According to HSE06, Na2MgGeO4 (space group No. 7) has a volume of 13.4 Å³ per atom.
According to r²SCAN+rVV10, Ba3Ge5Si (space group No. 157) has a volume of 27.1 Å³ per atom.